CrMn$_{3}$Te$_{6}$ (space group P$\bar{3}$1c, no. 163) / r²SCAN with spin-orbit coupling in second variation / orbital moment of the most magnetic atom in r2SCAN 0.033 μB
FeCo7 (space group P-6m2) / r²SCAN with spin-orbit coupling in second variation / orbital moment of the most magnetic atom in r2SCAN 0.060 μB
Ir$_{6}$Fe$_{11}$La$_{2}$ (space group R$\bar{3}$m, no. 166) / r²SCAN with spin-orbit coupling in second variation / orbital moment of the most magnetic atom in r2SCAN 0.086 μB
tetragonal Heusler CoRh$_{2}$Sb / r²SCAN with spin-orbit coupling in second variation / orbital moment of the most magnetic atom in r2SCAN 0.096 μB
AlMnTa (space group Imma, no. 74) / r²SCAN with spin-orbit coupling in second variation / orbital moment of the most magnetic atom in r2SCAN -0.014 μB
NiIr (space group P4/mmm) / r²SCAN with spin-orbit coupling in second variation / orbital moment of the most magnetic atom in r2SCAN 0.003 μB
AlFe$_{5}$B$_{2}$ (space group I4/mcm, no. 140) / r²SCAN with spin-orbit coupling in second variation / orbital moment of the most magnetic atom in r2SCAN 0.041 μB
PuNi3-type Fe$_{3}$Th / r²SCAN with spin-orbit coupling in second variation / orbital moment of the most magnetic atom in r2SCAN 0.005 μB
FeMnTa$_{4}$ (space group P4/nmm, no. 129) / r²SCAN with spin-orbit coupling in second variation / orbital moment of the most magnetic atom in r2SCAN 0.012 μB
FePdPt (space group P4mm) / r²SCAN with spin-orbit coupling in second variation / orbital moment of the most magnetic atom in r2SCAN 0.057 μB
tetragonal FeCoGe4 (space group P4/nbm, No. 125) / r²SCAN with spin-orbit coupling in second variation / orbital moment of the most magnetic atom in r2SCAN 0.064 μB
Mn4AsPo3 (space group P-6m2) / r²SCAN with spin-orbit coupling in second variation / orbital moment of the most magnetic atom in r2SCAN 0.078 μB